Within r2SCAN+rVV10, RbTlLaYSe<sub>4</sub> (P2/m) is found to have a net magnetic moment of 0.00 μB/atom. CsAg<sub>2</sub>Te<sub>2</sub> (I4/mmm) was studied in DFT (r2SCAN), where its net magnetic moment equals 0.00 μB/atom. Within DFT (r2SCAN), ZnSc<sub>2</sub>Ga<sub>2</sub>O<sub>7</sub> (P3m1) is found to have a net magnetic moment of 0.00 μB/atom. Co2MnN3 (I-4m2) was studied in DFT (r2SCAN), where its net magnetic moment equals 0.00 μB/atom.